Computed values

Na<sub>2</sub>Hf(OH)<sub>6</sub> (space group R-3, rhombohedral); the RPA on parting layers (on PBEsol's orbitals, with r²SCAN+rVV10's spacing and relaxation); exfoliation energy per unit area at the RPA level 22.9 meV/Å^2
trigonal CeLi2Cl6 (space group P-31m); the RPA on parting layers (on PBEsol's orbitals, with r²SCAN+rVV10's spacing and relaxation); exfoliation energy per unit area at the RPA level 9.1 meV/Å^2
Tl<sub>2</sub>SbAsO<sub>6</sub> (space group R3, rhombohedral); the RPA on parting layers (on PBEsol's orbitals, with r²SCAN+rVV10's spacing and relaxation); exfoliation energy per unit area at the RPA level 8.0 meV/Å^2
Tl<sub>2</sub>S (space group P31m, trigonal); the RPA on parting layers (on PBEsol's orbitals, with r²SCAN+rVV10's spacing and relaxation); exfoliation energy per unit area at the RPA level 19.7 meV/Å^2
CaBi<sub>2</sub>O<sub>4</sub> (space group C2/m, monoclinic); the RPA on parting layers (on PBEsol's orbitals, with r²SCAN+rVV10's spacing and relaxation); exfoliation energy per unit area at the RPA level 16.4 meV/Å^2
lizardite (Mg<sub>3</sub>Si<sub>2</sub>O<sub>5</sub>(OH)<sub>4</sub>) (space group P31m, trigonal); the RPA on parting layers (on PBEsol's orbitals, with r²SCAN+rVV10's spacing and relaxation); exfoliation energy per unit area at the RPA level 27.1 meV/Å^2
Ga2Se5 (space group C2/m); the RPA on parting layers (on PBEsol's orbitals, with r²SCAN+rVV10's spacing and relaxation); exfoliation energy per unit area at the RPA level 16.8 meV/Å^2
BiScTe<sub>3</sub> (space group R3m, rhombohedral); the RPA on parting layers (on PBEsol's orbitals, with r²SCAN+D4's spacing and relaxation); exfoliation energy per unit area at the RPA level 20.0 meV/Å^2